First-principles data

We ran SevenNet-l3i5 (machine-learned potential) on cubic Ge8PdPt3 (Pm-3m) and found that its arithmetic mean of the Voigt and Reuss shear moduli is 5.70 GPa, its Young's modulus E in the Hill approximation is 16.75 GPa, its elastic tensor component C11 is 98.96 GPa, its elastic tensor component C12 is 90.96 GPa, its elastic tensor component C44 is 7.22 GPa and its VRH Poisson's ratio is 0.470.
When monoclinic Mo2NbO8W (P2/m) is calculated with DFT (PBEsol), the formation energy from the elements is -2.1 eV atom⁻¹.